Computed values

Compound; Symmetry; System; lab value; Functional; Result
tetragonal ordered Mg0.5Cd0.25Zn0.25Se; P-4m2, tetragonal; -; -; r2SCAN; calculated direct gap Eg,dir 2.199 eV
rhombohedral TaLaCa2O6; R-3, rhombohedral; +1.6% biaxial strain in the (0001) plane; -; HSE06; calculated direct gap Eg,dir 4.964 eV
chalcopyrite ZnGeAs2; I-42d; -; band gap = 1.15 eV; HSE06; calculated direct gap Eg,dir 0.979 eV
tetragonal CaC4O4; I41/amd, tetragonal; -; -; r2SCAN; calculated direct gap Eg,dir 4.345 eV
trigonal SnPb2SSe2; P-3m1, trigonal; -; -; HISS; calculated direct gap Eg,dir 0.496 eV
Cu2AlGaS4; I-4; -; -; rMGGAC; calculated direct gap Eg,dir 1.981 eV
cubic InB3N4; P-43m, cubic; at 12 GPa; -; r2SCAN; calculated direct gap Eg,dir 3.937 eV
rhombohedral ordered Cd0.25Zn0.75S0.75Se0.25; R3m, rhombohedral; -; -; HSE06; "calculated direct gap Eg,dir 2.403 eV; directionally averaged hole effective mass (harmonic mean) 0.383 m_e"
monoclinic ordered InP0.4As0.4Sb0.2; Cm, monoclinic; +0.8% uniaxial strain along [100]; -; HISS+SOC; "calculated direct gap Eg,dir 0.754 eV; E(ε) − E(0) 0.581 meV atom⁻¹; axial stress under uniaxial loading (tensile positive) 0.835 GPa"
monoclinic ZnSn2O3; P21/m, monoclinic; -; -; HSE06; calculated direct gap Eg,dir 3.112 eV
triclinic SnSc2Si3O11; P1, triclinic; -; -; DD-r²SCANH; calculated direct gap Eg,dir 7.440 eV
CsIrTe2; R-3m; +2.25% uniaxial strain along [0001], other dimensions held; -; MVS; calculated direct gap Eg,dir 1.723 eV